{"compound": "Au₂GeSe₃", "space_group": "No. 8", "method": "r2SCAN", "remark": "without LO-TO splitting", "highest Γ-point phonon frequency [cm^-1]": 276}
{"compound": "TiInBr6", "space_group": "R-3", "method": "PBEsol", "remark": "without LO-TO splitting", "highest Γ-point phonon frequency [cm^-1]": 224}
{"compound": "LiF₂H", "space_group": "No. 166", "method": "PBEsol", "remark": "without LO-TO splitting", "highest Γ-point phonon frequency [cm^-1]": 1904}
{"compound": "Nb₂Ti₄Ta₃", "space_group": "No. 164", "method": "SevenNet-l3i5 (machine-learned potential)", "remark": "without LO-TO splitting", "highest Γ-point phonon frequency [cm^-1]": 178}
{"compound": "YIr₃Si₂", "space_group": "No. 191", "method": "PET-OMat-S (machine-learned potential)", "remark": "without LO-TO splitting", "highest Γ-point phonon frequency [cm^-1]": 451}
{"compound": "Fe₇Al", "space_group": "No. 139", "method": "LDA", "remark": "without LO-TO splitting", "highest Γ-point phonon frequency [cm^-1]": 387}
{"compound": "SrAg₂Pb₂", "space_group": "No. 129", "method": "HSEsol", "remark": "without LO-TO splitting", "highest Γ-point phonon frequency [cm^-1]": 152}
{"compound": "Mg2Ta2O7", "space_group": "Fd-3m", "method": "PBEsol", "remark": "without LO-TO splitting", "highest Γ-point phonon frequency [cm^-1]": 944}
{"compound": "Ba₂CoPtN", "space_group": "No. 123", "method": "PBEsol", "remark": "not the ground state; doubtful; without LO-TO splitting", "highest Γ-point phonon frequency [cm^-1]": 868}
{"compound": "Cu₂AuAl", "space_group": "No. 123", "method": "SOGGA", "remark": "without LO-TO splitting", "highest Γ-point phonon frequency [cm^-1]": 293}
{"compound": "WMo₈", "space_group": "No. 139", "method": "PBEsol", "remark": "without LO-TO splitting", "highest Γ-point phonon frequency [cm^-1]": 260}
{"compound": "Sr₂MoCdO₆", "space_group": "No. 225", "method": "SevenNet-l3i5 (machine-learned potential)", "remark": "without LO-TO splitting", "highest Γ-point phonon frequency [cm^-1]": 813}
{"compound": "TaRu5Si4", "space_group": "P4/mmm", "method": "MACE-MPA-0 (machine-learned potential)", "remark": "without LO-TO splitting", "highest Γ-point phonon frequency [cm^-1]": 412}
{"compound": "ZrZnInAl", "space_group": "No. 47", "method": "PBEsol", "remark": "without LO-TO splitting", "highest Γ-point phonon frequency [cm^-1]": 302}
{"compound": "C28H14Br2N4", "space_group": "P-1", "method": "rVV10", "remark": "without LO-TO splitting", "highest Γ-point phonon frequency [cm^-1]": 3122}
{"compound": "Mn₅Cr", "space_group": "No. 65", "method": "SevenNet-0 (machine-learned potential)", "remark": "without LO-TO splitting", "highest Γ-point phonon frequency [cm^-1]": 255}
{"compound": "Na₂Al₂SeS₃", "space_group": "No. 5", "method": "PBEsol", "remark": "without LO-TO splitting", "highest Γ-point phonon frequency [cm^-1]": 447}
{"compound": "C₇H₈P₄Te", "space_group": "No. 4", "method": "rVV10", "remark": "without LO-TO splitting", "highest Γ-point phonon frequency [cm^-1]": 3055}
{"compound": "CaZn₅Se₆", "space_group": "No. 12", "method": "PET-OMat-S (machine-learned potential)", "remark": "without LO-TO splitting", "highest Γ-point phonon frequency [cm^-1]": 216}
{"compound": "cobalt niobate", "space_group": "No. 12", "method": "PBEsol", "remark": "without LO-TO splitting", "highest Γ-point phonon frequency [cm^-1]": 824}
{"compound": "CsK2Au3Sb2", "space_group": "R-3m", "method": "PET-OMat-S (machine-learned potential)", "remark": "without LO-TO splitting", "highest Γ-point phonon frequency [cm^-1]": 181}
{"compound": "Pd₄Pt₃", "space_group": "No. 44", "method": "PET-OMat-S (machine-learned potential)", "remark": "without LO-TO splitting", "highest Γ-point phonon frequency [cm^-1]": 200}
{"compound": "Ti₂VPd₁₂", "space_group": "No. 87", "method": "SevenNet-0 (machine-learned potential)", "remark": "without LO-TO splitting", "highest Γ-point phonon frequency [cm^-1]": 187}
{"compound": "Ag₆AlIn₃", "space_group": "No. 8", "method": "PET-OMAD-S (machine-learned potential)", "remark": "without LO-TO splitting", "highest Γ-point phonon frequency [cm^-1]": 217}
{"compound": "SrHfSb₂", "space_group": "No. 166", "method": "MACE-MPA-0 (machine-learned potential)", "remark": "without LO-TO splitting", "highest Γ-point phonon frequency [cm^-1]": 134}
{"compound": "LuFeC₂", "space_group": "No. 129", "method": "PET-OMat-S (machine-learned potential)", "remark": "without LO-TO splitting", "highest Γ-point phonon frequency [cm^-1]": 1128}
{"compound": "LaZnPS", "space_group": "No. 166", "method": "BEEF-vdW", "remark": "without LO-TO splitting", "highest Γ-point phonon frequency [cm^-1]": 270}
{"compound": "SrCuSCl", "space_group": "No. 129", "method": "PBEsol", "remark": "without LO-TO splitting", "highest Γ-point phonon frequency [cm^-1]": 284}
{"compound": "TiCu2Al5", "space_group": "I4/mmm", "method": "MACE-MPA-0 (machine-learned potential)", "remark": "without LO-TO splitting", "highest Γ-point phonon frequency [cm^-1]": 316}
{"compound": "Ba₂CdO₃", "space_group": "No. 62", "method": "MACE-MPA-0 (machine-learned potential)", "remark": "without LO-TO splitting", "highest Γ-point phonon frequency [cm^-1]": 407}
{"compound": "MgSn₃Se₃Te", "space_group": "No. 25", "method": "MACE-MPA-0 (machine-learned potential)", "remark": "without LO-TO splitting", "highest Γ-point phonon frequency [cm^-1]": 195}
{"compound": "SrPbIn₂Al₂Te₈", "space_group": "No. 89", "method": "PBEsol", "remark": "without LO-TO splitting", "highest Γ-point phonon frequency [cm^-1]": 314}